Simulation summary

TaMnIrAl intermetallic [No. 216]; SevenNet-l3i5 (machine-learned potential); bulk modulus K: 185 GPa